First-principles data

1. Ca1 Ga1 Zn3 (space group Fmm2, No. 42): DFT-r2SCAN cell volume per atom 18.7 Å^3/atom